According to PET-OMat-S (machine-learned potential), CoGe4Ni2Ti (space group Pm) has a bulk modulus K of 117 GPa.